Calculated properties

Crystal  Space group  Method  Mean distance from the Y site to its 8 nearest neighbours [Å]
Y2AgF8  C2/m  r²SCAN  2.282